At the r2SCAN level, a neutral vacancy on the O sublattice (V(O)) (next to 1 W) in tetragonal MoWO6 [P4mm, #99] (relative to the pure elements, supercell of 32 atoms) shows a formation energy of 3.5 eV.

At the r2SCAN level, a neutral vacancy on the Ge sublattice (V(Ge)) in A15 Mo3Ge [Pm-3n, #223] (Mo-rich limit, 32-atom supercell) (remark: doubtful: it includes the strain energy of another functional's geometry) shows a formation energy of 2.0 eV.

At the PBE level, a neutral In vacancy (site 1 of 2) in bixbyite In2O3 [Ia-3] (40-atom cell, O-rich) (remark: doubtful) shows a formation energy of 4.6 eV.

According to PBEsol, a neutral vacancy on the Na sublattice (V(Na)) in monoclinic MgNaBO3 [C2/c, #15] (relative to the pure elements, supercell of 36 atoms) has a formation energy of 3.5 eV.

According to PBE, neutral C at an interstitial site (C(i)) in R8 Ge (relative to the pure elements, supercell of 32 atoms) has a formation energy of 2.6 eV.

According to PBEsol, a neutral vacancy on the N sublattice (V(N)) (next to 2 In and 4 Sc) in monoclinic InSc5N6 [C2/m, #12] (relative to the pure elements, supercell of 36 atoms) has a formation energy of 2.3 eV.

At the PBE level, a neutral vacancy on the N sublattice (V(N)) (site 1 of 4) in alpha-Si3N4 (N-rich limit, 28-atom supercell) shows a formation energy of 5.4 eV.

According to MACE-MPA-0 (machine-learned potential), a neutral vacancy on the Zn sublattice (V(Zn)) (site 1 of 2) in rhombohedral Zn4CdMgO6 [R3, #146] (relative to the pure elements, supercell of 24 atoms) has a formation energy of 4.7 eV.